DFT results

| compound | space group | system | functional | remark | result |
|---|---|---|---|---|---|
| Nb6CP2 | C2/m | neutral Nb vacancy (3-fold site), 27-atom cell, from the pure elements | optB88-vdW | doubtful: it includes the strain energy of another functional's geometry | defect formation enthalpy ΔH_f 2.76 eV |
| CaBiBS4 | C2/m, No. 12 | 2D form, 1 layer thick | rVV10 | - | cleaving energy 0.45 J/m² |
| MgMn2Te4 | I4_1/amd, No. 141 | neutral Mg-site vacancy, 28 atoms/cell | r2SCAN | - | density of states N(E) averaged over approximately E_F ± 0.4 eV 0.397 states/eV per atom; spin polarisation in the vicinity of the Fermi level 91.05 %; net spin magnetic moment per cell 30 μ_B; maximum local spin moment 4.228 μ_B |
| Cr5Mn | C2/m, No. 12 | - | HSE06 | - | calculated bandgap energy 0.00 eV |